Calculated properties

Task: estimate the HSE06 hybrid DFT result for strontium at the gallium position in gallium mononitride (charge +1, spin 1, about Cs symmetry, nucleus: Ga with 4 N at 1.91 to 1.96 Å, 1.96 Å from the atom with the most spin, mean of 2 alike).
Answer: nuclear quadrupole coupling constant (NQCC) of gallium-69 22.1 MHz, quadrupole asymmetry parameter 0.62, ∫(ρ↑ − ρ↓) dV over the atom's Voronoi cell -0.008 electrons, PAW-sphere s spin population of the atom -0.005 electrons, N_p↑ − N_p↓ in the atom's PAW sphere -0.012 electrons and d-orbital spin population in the atom's PAW sphere 0.007 electrons